DFT results

r2SCAN+rVV10 gives the band of the O-H stretch of weakly hydrogen-bonded OH bonded to Si (the higher in wavenumber of 2 such; 2 modes per cell) at the reacting site before the step Ru(chd)(CO)3 → Ru(chd)(CO)2* + CO (chd = 1,3-cyclohexadiene) on α-cristobalite SiO2(101) with a single-silanol density of 4.9 nm⁻² (1.6 nm² supercell) (remark: not checked against measurements) an infrared intensity per cell for polarization perpendicular to the surface of 9.1 km/mol.